First-principles data

Compound & Space group & Method & Remark & Result \\
\hline
Co5NiAl6 & Cmmm & r2SCAN & metallic, and in good metals electrons carry most of the heat & ratio of bulk modulus to shear modulus 1.47; speed of longitudinal sound waves 7.39 km s⁻¹; transverse speed of sound 4.42 km s⁻¹; average sound velocity 4.89 km s⁻¹; T$_{D}$ 645 K; lower limit of lattice thermal conductivity 1.8 W/(m K) \\
MnCo$_{2}$Ge & P4/mmm, No. 123 & r2SCAN & - & V/N 11.6 Å^3/atom \\
Zr$_{3}$Ba$_{4}$O$_{10}$ & I4/mmm, No. 139 & r2SCAN shifted to the HSE06 gap & - & ordinary refractive index at 589 nm 2.04; n$_{c}$(589 nm) 2.06 \\
AlPtTcHf & F$\bar{4}$3m, No. 216 & r2SCAN & - & V/N 15.8 Å^3/atom \\
BaSiS3 & C2/c & r2SCAN+rVV10 & - & B$_{0}$ 34 GPa \\
VHg$_{3}$Se$_{2}$F$_{6}$ & C2/m, No. 12 & r2SCAN+U+rVV10 & - & shortest V–F bond length 1.84 Å; shortest Hg–Se bond length 2.49 Å \\
RhW$_{2}$B$_{2}$ & P4/mbm, No. 127 & r2SCAN & - & reflectivity (450 nm) 52 %; reflectivity (550 nm) 52 %; reflectivity (633 nm) 50 %; reflectivity (650 nm) 51 % \\
GaFe$_{4}$Nb & F$\bar{4}$3m, No. 216 & r2SCAN + SOC & - & μ₀M_spin 1.17 T \\
Cu$_{2}$NiSc & I$\bar{4}$m2, No. 119 & r2SCAN & - & N_3d(E$_{F}$) of Sc in states/(eV·Sc atom) 0.55; N_3d(E$_{F}$) of Ni in states/(eV·Ni atom) 0.29; N_3d(E$_{F}$) of Cu in states/(eV·Cu atom) 0.059 \\
Pt6AlSn & P4/mmm & r2SCAN & - & imaginary dielectric function ε$_{2}$ (interband only) at 0.5 eV 12; imaginary dielectric function ε$_{2}$ (interband only) at 0.75 eV 17; imaginary dielectric function ε$_{2}$ (interband only) at 1 eV 24; imaginary dielectric function ε$_{2}$ (interband only) at 1.25 eV 31; imaginary dielectric function ε$_{2}$ (interband only) at 1.5 eV 37; imaginary dielectric function ε$_{2}$ (interband only) at 2 eV 39 \\
BaLa7Mg5Nb3O24 & P1 & HSE06 & - & calculated E$_{g}$^SOC 4.71 eV \\
Co$_{2}$YBa$_{2}$F$_{11}$ & P3$_{2}$, No. 145 & r2SCAN+U & - & Ba 5p orbital occupancy per atom 5.9; VBM-referenced center of mass of the occupied Ba 5p partial DOS -10.39 eV; Y 4d orbital occupancy per atom 1.0; VBM-referenced center of mass of the occupied Y 4d partial DOS -4.39 eV; Co 3d orbital occupancy per atom 7.1; VBM-referenced center of mass of the occupied Co 3d partial DOS -2.28 eV \\
Sn$_{3}$Se$_{2}$S$_{2}$ & C2/m, No. 12 & r2SCAN+rVV10 & - & energy separation ΔE to the next valence band 0.44 eV \\
CoRh3 & Imm2 & r2SCAN & - & Co 3d orbital occupancy per atom 7.6; band center ε_3d − E$_{F}$ of occupied Co states -2.85 eV; Rh 4d orbital occupancy per atom 8.2; band center ε_4d − E$_{F}$ of occupied Rh states -3.15 eV \\
CuRb$_{2}$Cl$_{2}$F$_{2}$ & Immm, No. 71 & r2SCAN shifted to the HSE06 gap & - & refractive index along the a axis at 589 nm 1.70; refractive index along the b axis at 589 nm 1.55; n$_{c}$(589 nm) 1.68 \\
TaRhO$_{4}$ & I4$_{1}$md, No. 109 & r2SCAN & - & mean atoms-in-molecules (AIM) charge on Rh 1.47 e; mean atoms-in-molecules (AIM) charge on Ta 3.02 e; mean atoms-in-molecules (AIM) charge on O -1.12 e \\
Ni$_{2}$La$_{3}$B$_{2}$N$_{3}$ & I4/mmm, No. 139 & r2SCAN & - & bare plasma frequency ω$_{pl}$ 4.17 eV; √⟨v_F²⟩ 5.15 ×10⁵ m/s; product of resistivity and mean free path 15.0 ×10⁻¹⁶ Ω m²; lowest plasma frequency ω$_{p}$ 2.52 eV; largest principal plasma frequency 4.79 eV; ρ$_{0λ}$ along the best axis 11.4 ×10⁻¹⁶ Ω m² \\
C$_{14}$H$_{12}$ClCoN$_{11}$ & P2$_{1}$, No. 4 & HSE06 & - & calculated direct band gap 4.13 eV \\
ScRhO3 & P21/c & r2SCAN & - & C$_{11}$ 360 GPa; C$_{12}$ 132 GPa; C$_{13}$ 184 GPa; C$_{22}$ 351 GPa; C$_{23}$ 129 GPa; C$_{33}$ 367 GPa \\
Pa2NpO7 & R-3m & r2SCAN & - & shortest Pa–O bond length 2.09 Å; shortest Np–O bond length 2.30 Å \\
MoO$_{3}$ & Cmcm, No. 63 & r2SCAN & - & electron effective mass along c 0.28 mₑ; electron effective mass along b 1.3 mₑ; electron effective mass along the a axis 1.3 mₑ \\
IrTa$_{2}$Te$_{6}$ & C2/m, No. 12 & r2SCAN+rVV10 & - & rigidity modulus 22.8 GPa; E 58.6 GPa; Poisson coefficient 0.29; crystallographic density D$_{x}$ 9.14 g/cm3; K 40.6 GPa; universal anisotropy index A^U 3.2 \\
CuMg$_{15}$ & P$\bar{6}$m2, No. 187 & r2SCAN & - & mean atoms-in-molecules (AIM) charge on Cu -2.65 e \\
Cr6Ge6Ho & Amm2, #38 & r2SCAN & - & net moment of the non-4f electrons 0.00 μB per formula unit \\